First-principles data

scalar-relativistic Hartree-Fock predicts that an isolated neutral Si–Ti atom pair (lowest-energy electronic solution found, vs. two non-interacting atoms) (remark: not checked against measurements) has an interaction energy (1 Å apart) of 75.26 eV, an interaction energy (1.1 Å apart) of 48.47 eV, an interaction energy (1.2 Å apart) of 31.84 eV, an interaction energy (1.3 Å apart) of 21.59 eV, an interaction energy (1.4 Å apart) of 14.72 eV and an interaction energy (1.5 Å apart) of 10.10 eV.
scalar-relativistic Hartree-Fock gives an isolated neutral Cu–Zr atom pair (lowest-energy electronic solution found, vs. two non-interacting atoms) (remark: not checked against measurements) an interaction energy (0.6 Å apart) of 1023.2 eV, an interaction energy (0.7 Å apart) of 552.5 eV, an interaction energy (0.8 Å apart) of 313.4 eV, an interaction energy (0.9 Å apart) of 187.2 eV, an interaction energy (1 Å apart) of 116.1 eV and an interaction energy (1.1 Å apart) of 73.57 eV.